Simulation summary

r2SCAN on HSE06 geometries predicts that the Sc-C pair (Sc_{Al}–C_{N}) in AlN (charge 0, spin 1/2, about C3v symmetry, nucleus: N with 4 Al at 1.88 to 1.90 Å, 2.93 Å from the atom with the most spin, mean of 3 alike) (remark: in a test radical the isotropic part was over 25% off the all-electron value) has an isotropic hyperfine parameter A_iso of ¹⁴N of 7.22 MHz and a ¹⁴N anisotropic hyperfine constant b (A∥ = a + 2b) of 2.67 MHz.